Simulation summary

Mg$_{4}$ReN$_{4}$ (P$\bar{4}$3m), (001)-plane biaxial strain: -1.5% / MACE-MPA-0 (machine-learned potential) / total energy per atom referenced to zero strain 4.038 meV atom⁻¹ / direction-averaged in-plane stress σ$_{ip}$ (positive for tension) -3.500 GPa
WMoTe4 (P-6m2), +0.8% uniaxial strain along [1-100] / vdW-DF-cx / total energy per atom referenced to zero strain 0.748 meV atom⁻¹ / uniaxial tensile stress (negative in compression) 1.158 GPa
Cd2Zn6SeS5Te2 (Cmm2), +2% biaxial strain in the (001) plane, other dimensions held / Stillinger-Weber (force field) / total energy per atom referenced to zero strain 10.67 meV atom⁻¹ / direction-averaged in-plane stress σ$_{ip}$ (positive for tension) 3.445 GPa
Ga2AlP3 (P3m1), +2% uniaxial strain along [0001], other dimensions held / LDA / total energy per atom referenced to zero strain 4.242 meV atom⁻¹ / uniaxial tensile stress (negative in compression) 3.444 GPa
YSc3Al3N7 (R3m), +1.2% biaxial strain in the (0001) plane / GGA-PBEsol / total energy per atom referenced to zero strain 4.484 meV atom⁻¹ / direction-averaged in-plane stress σ$_{ip}$ (positive for tension) 5.853 GPa
Cd$_{6}$Se$_{5}$Te (Cm), (010)-plane biaxial strain: +1.5% / r²SCAN / total energy per atom referenced to zero strain 2.647 meV atom⁻¹ / direction-averaged in-plane stress σ$_{ip}$ (positive for tension) 1.058 GPa
B$_{2}$AsSb (P3m1), (0001)-plane biaxial strain: -0.8% / GGA-PBEsol / total energy per atom referenced to zero strain 2.058 meV atom⁻¹ / direction-averaged in-plane stress σ$_{ip}$ (positive for tension) -2.608 GPa
Mn$_{2}$ZrTiO$_{6}$ (R3), (0001)-plane biaxial strain: +0.75% / SevenNet-0 (machine-learned potential) / total energy per atom referenced to zero strain 1.175 meV atom⁻¹ / direction-averaged in-plane stress σ$_{ip}$ (positive for tension) 2.070 GPa
Cd$_{5}$SeTe$_{4}$ (R3m), (0001)-plane biaxial strain: +0.8% / GGA-PBE / total energy per atom referenced to zero strain 0.938 meV atom⁻¹ / direction-averaged in-plane stress σ$_{ip}$ (positive for tension) 0.525 GPa
GeSn$_{2}$N$_{4}$ (P2$_{1}$/m), under uniaxial strain of +3% in the [001] direction / PET-OMat-S (machine-learned potential) / total energy per atom referenced to zero strain 5.455 meV atom⁻¹ / uniaxial tensile stress (negative in compression) 3.842 GPa
WMo$_{3}$S$_{8}$ (P$\bar{6}$m2), (0001)-plane biaxial strain: -2.4% / TPSS (remark: doubtful: it includes the strain energy of another functional's geometry) / total energy per atom referenced to zero strain -0.086 meV atom⁻¹
LaYO$_{3}$ (P3m1), (10$\bar{1}$0)-plane biaxial strain: +3% / MACE-MPA-0+D3(BJ) (machine-learned potential) / total energy per atom referenced to zero strain 5.841 meV atom⁻¹ / direction-averaged in-plane stress σ$_{ip}$ (positive for tension) 2.352 GPa
In$_{5}$PAs$_{4}$ (Cm), biaxially strained by -4.5% in the (001) plane, cell otherwise fixed / AM05 / total energy per atom referenced to zero strain 51.23 meV atom⁻¹ / direction-averaged in-plane stress σ$_{ip}$ (positive for tension) -7.162 GPa
CoCuGeSi (Pm), under uniaxial strain of -1.6% in the [010] direction / MACE-MPA-0 (machine-learned potential) / total energy per atom referenced to zero strain 0.469 meV atom⁻¹ / uniaxial tensile stress (negative in compression) -0.687 GPa
Ge$_{3}$Sn$_{3}$N$_{8}$ (P$\bar{6}$), (0001)-plane biaxial strain: -1.2% / GGA-PBE / total energy per atom referenced to zero strain 3.242 meV atom⁻¹ / direction-averaged in-plane stress σ$_{ip}$ (positive for tension) -2.765 GPa
WMoO$_{6}$ (Pmma), shear strain of +2.4% between the [100] and [001] directions / PET-OMat-S (machine-learned potential) / total energy per atom referenced to zero strain 1.445 meV atom⁻¹ / shearing stress (τ) 1.328 GPa
Co$_{4}$GeSi$_{3}$ (R3), under uniaxial strain of +1% in the [11$\bar{2}$0] direction / r²SCAN / total energy per atom referenced to zero strain 1.001 meV atom⁻¹ / uniaxial tensile stress (negative in compression) 2.960 GPa
FeMoAs$_{2}$ (Pmn2$_{1}$), (100)-plane biaxial strain: -4.5% / PET-OMat-S (machine-learned potential) / total energy per atom referenced to zero strain 41.68 meV atom⁻¹ / direction-averaged in-plane stress σ$_{ip}$ (positive for tension) -8.535 GPa
Ba3SrTa2O9 (P-3m1), -4.5% biaxial strain in the (0001) plane / LDA / total energy per atom referenced to zero strain 41.03 meV atom⁻¹ / direction-averaged in-plane stress σ$_{ip}$ (positive for tension) -10.39 GPa
Mg$_{3}$Cd$_{2}$O$_{5}$ (Immm), (001)-plane biaxial strain: +1% / MACE-MPA-0+D3(BJ) (machine-learned potential) / total energy per atom referenced to zero strain 1.764 meV atom⁻¹ / direction-averaged in-plane stress σ$_{ip}$ (positive for tension) 2.541 GPa
Ru$_{2}$IrCo (P3m1), (0001)-plane biaxial strain: -1% / MACE-MPA-0 (machine-learned potential) / total energy per atom referenced to zero strain 6.101 meV atom⁻¹ / direction-averaged in-plane stress σ$_{ip}$ (positive for tension) -7.454 GPa
SnSi6C7 (R3m), +2% biaxial strain in the (0001) plane / PET-OMat-S (machine-learned potential) / total energy per atom referenced to zero strain 12.82 meV atom⁻¹ / direction-averaged in-plane stress σ$_{ip}$ (positive for tension) 8.779 GPa
IrCoAl$_{4}$ (Cmmm), under uniaxial strain of +1.5% in the [100] direction / MACE-MPA-0 (machine-learned potential) / total energy per atom referenced to zero strain 3.148 meV atom⁻¹ / uniaxial tensile stress (negative in compression) 4.160 GPa
Ni$_{2}$Cu$_{3}$ (C2/m), (001)-plane biaxial strain: +2% / MACE-MPA-0 (machine-learned potential) / total energy per atom referenced to zero strain 5.470 meV atom⁻¹ / direction-averaged in-plane stress σ$_{ip}$ (positive for tension) 3.694 GPa
ZrTi3Si3Ge (Pm), -4.5% biaxial strain in the (001) plane, other dimensions held / PET-OMat-S (machine-learned potential) / total energy per atom referenced to zero strain 75.74 meV atom⁻¹ / direction-averaged in-plane stress σ$_{ip}$ (positive for tension) -18.63 GPa
Mg$_{2}$SSe (R$\bar{3}$m), (11$\bar{2}$0)-plane biaxial strain: +1.2% / PET-OMat-S (machine-learned potential) / total energy per atom referenced to zero strain 2.323 meV atom⁻¹ / direction-averaged in-plane stress σ$_{ip}$ (positive for tension) 1.587 GPa
MgCd$_{2}$S$_{2}$Se (P3m1), (11$\bar{2}$0)-plane biaxial strain: -0.8% / GGA-PBEsol / total energy per atom referenced to zero strain 0.974 meV atom⁻¹ / direction-averaged in-plane stress σ$_{ip}$ (positive for tension) -0.663 GPa
BaTiSi$_{3}$O$_{9}$ (P$\bar{6}$c2), (10$\bar{1}$0)-plane biaxial strain: +1% / rigid-ion Morse (force field) / total energy per atom referenced to zero strain 1.967 meV atom⁻¹ / direction-averaged in-plane stress σ$_{ip}$ (positive for tension) 2.259 GPa
FeCo$_{7}$ (Fmmm), biaxially strained by -3% in the (010) plane, cell otherwise fixed / EAM (force field) / total energy per atom referenced to zero strain 24.13 meV atom⁻¹ / direction-averaged in-plane stress σ$_{ip}$ (positive for tension) -12.69 GPa
ZrSnSe$_{2}$Te$_{2}$, free-standing 2D crystal, uniaxial strain ε$_{xx}$ = +4.8%, x ∥ shortest lattice vector / CHGNet 0.3.0 (machine-learned potential) / total energy per atom referenced to zero strain 3.298 meV atom⁻¹ / uniaxial stress as force per unit width (positive for tension) 0.409 N/m
Sr$_{2}$ZrTiO$_{6}$ (I4/m), (110)-plane biaxial strain: +3% / rigid-ion Morse (force field) / total energy per atom referenced to zero strain 20.70 meV atom⁻¹ / direction-averaged in-plane stress σ$_{ip}$ (positive for tension) 7.926 GPa
InGa$_{5}$PAs$_{5}$ (Cm), biaxially strained by +3% in the (010) plane, cell otherwise fixed / GFN1-xTB (tight binding) / total energy per atom referenced to zero strain 18.32 meV atom⁻¹ / direction-averaged in-plane stress σ$_{ip}$ (positive for tension) 3.820 GPa